Simulation summary

Crystal  Symmetry  System  Theory  ¹³C hyperfine A-tensor eigenvalue closest to zero [MHz]  Middle principal component of the carbon-13 HFC tensor (ordered by magnitude) [MHz]  ¹³C hyperfine tensor eigenvalue with the largest absolute value [MHz]  Core contribution to A$_{iso}$(¹³C) [MHz]
cubic diamond (carbon)  -  substitutional nickel dopant, charge 0, spin 1, about C3v symmetry, nucleus: C with 4 C at 1.54 to 1.56 Å, 2.94 Å from the atom with the most spin, mean of 3 alike  hybrid DFT (HSE06)  3.04  4.32  4.76  -0.73
4H-SiC  P63mc  Si on C's site next to Ti on Si's site, 4H polytype, charge -1, spin 1/2, on the quasi-cubic site of C and the quasi-cubic site of Si, about Cs symmetry, nucleus: C with 4 Si at 1.87 to 1.89 Å, 3.99 Å from the atom with the most spin, mean of 2 alike  hybrid DFT (HSE06)  19.4  19.7  22.7  -0.51